## InZnIrCa (No. 36), 193Ir Mössbauer resonance
r²SCAN results
quadrupole splitting (Ir): -1.10 mm/s
field gradient Vzz (Ir): -6.40 ×10²¹ V/m²
field gradient's asymmetry (Ir): 0.86

## Ir2ScY (No. 123), 193Ir Mössbauer resonance
r²SCAN results
quadrupole splitting (Ir): 1.14 mm/s
field gradient Vzz (Ir): 7.38 ×10²¹ V/m²
field gradient's asymmetry (Ir): 0.00

## IrPbBa2O6 (No. 12)
r²SCAN results
field gradient Vzz (Pb): -1.47 ×10²¹ V/m²

## MoCaO3 (No. 2)
r²SCAN results
Neel temperature: 330 K
mean field temperature: 427 K
Curie Weiss temperature: -194 K
magnon bandwidth: 169 meV
fastest magnon speed: 41 km/s

## Bi3Ca5F (No. 140), Bi monovacancy, 8h position, fractional coordinates 0.34, 0.84, 0
HSE results
remark: further charges may be stable
transition level above valence band (+2/+1): 0.03 eV
transition level below conduction band (+2/+1): 0.40 eV
transition level above valence band (+1/0): 0.42 eV
transition level below conduction band (+1/0): 0.00 eV

## Ta3Mo2Pt (P4/mmm)
r²SCAN results
field gradient Vzz (Pt): -20.9 ×10²¹ V/m²
field gradient's asymmetry (Pt): 0.00

## ZrBaO3 (No. 140), Ni replacing Zr, Δμ at the growth limit of lowest defect ΔH_f
r2SCAN with HSE06 band edges results
remark: further charges may be stable
formation energy with Fermi level at valence band top (charge +2): -0.28 eV
formation energy with Fermi level at valence band top (charge +1): 1.43 eV

## V3NiZn2O8 (No. 5)
r2SCAN+U results
rms displacement at 298 K (V, a): 0.068 Å
rms displacement at 298 K (V, b): 0.064 Å
rms displacement at 298 K (V, c): 0.065 Å
rms displacement at 298 K (O, a): 0.073 Å
rms displacement at 298 K (O, b): 0.072 Å
rms displacement at 298 K (O, c): 0.072 Å